Calculated properties

Formula & Symmetry & Theory & Result \\
\hline
Tl$_3$SbS$_3$ & R3m & GGA-PBE & density ρ 6.48 g/cm^3; cohesive energy per atom 2.90 eV/atom \\
Co$_4$Mn$_{11}$O$_{24}$ & Cm & r2SCAN+U & density ρ 5.07 g/cm^3; decomposition energy ΔE$_d$ (compound minus competing phases) 7 meV per atom \\
W$_2$OsB$_2$ & Pnnm & r²SCAN & calculated band gap E$_g$ 0.0 eV \\
Mn$_2$Be$_{17}$ & P$\bar{6}$m2 & r²SCAN & density ρ 2.72 g/cm^3; decomposition energy ΔE$_d$ (compound minus competing phases) 37 meV per atom; cohesive energy per atom 3.79 eV/atom; DOS at E$_F$ 0.22 per eV per atom \\
LaFeBr & P$\bar{3}$m1 & r2SCAN+rVV10 & density ρ 5.58 g/cm^3; decomposition energy ΔE$_d$ (compound minus competing phases) 182 meV per atom; cohesive energy per atom 4.43 eV/atom; DOS at E$_F$ 0.58 per eV per atom \\
BaFeAs$_2$ & P2$_1$/m & r²SCAN & maximum on-site magnetic moment 2.96 μB; volume magnetization μ$_{0M}$ 0.00 T; absolute spin polarisation at the Fermi level 0.0 %; lowest energy among non-FM spin configurations, referenced to FM -310 meV per magnetic atom \\
NaSr$_2$IO$_6$ & P2$_1$/c & r²SCAN & total magnetic moment per atom 0.0 μB/atom \\
GdVB$_4$ & Cmmm & r²SCAN & calculated band gap E$_g$ 0.0 eV \\